DFT results

rhombohedral CaPd4Ga2Al [R-3m], (10-10) face, 6.2 Å thick film | r²SCAN+D3(BJ) | computed band gap 0.00 eV
CuGa2Te4, thin film exposing the (101) face, around 10 Å in thickness, indices relative to the ordered structure's axes, outermost Te exchanged for S | DFT (PBEsol) | computed band gap 0.00 eV
monoclinic MgY2F8 [C2/m], (0 0 1) face, 12.9 Å thick film | HSE06 hybrid DFT | computed band gap 8.43 eV
rhombohedral Au2Cu3 [R-3m], (0001) face, 3.6 Å thick film | HSE12 | computed band gap 0.00 eV